At the r2SCAN+rVV10 level, K2NbI2Br4 (C2/m) shows a formation energy of -1.34 eV/atom.
According to r2SCAN, Ba3TaN3Cl2 (P63cm) has a formation energy of -1.88 eV/atom.
According to r2SCAN+U, BaLuCuFeO5 (P4mm) has a formation energy of -2.46 eV/atom.
According to r2SCAN, Zr3Pd7 (C2/m) has a formation energy of -0.76 eV/atom.
According to r2SCAN+rVV10, KLiTe2 (Pnma) has a formation energy of -0.94 eV/atom.
At the r2SCAN level, Sc3NiAl5 (P-62m) shows a formation energy of -0.59 eV/atom.
At the r2SCAN+rVV10 level, BaY2Te4 (Cmcm) shows a formation energy of -1.82 eV/atom.
According to r2SCAN+rVV10, C24H16Cd2N14O6 (P-1) has a formation energy of -0.01 eV/atom.
According to r2SCAN, MgInGa14 (Amm2) has a formation energy of 0.10 eV/atom.
According to r2SCAN, Nb5Ga2Sn (Fmmm) has a formation energy of -0.36 eV/atom.
At the r2SCAN level, CeCuSn (P63/mmc) shows a formation energy of -0.60 eV/atom.
At the r2SCAN level, LaYPd4Ge2 (P-6m2) shows a formation energy of -0.83 eV/atom.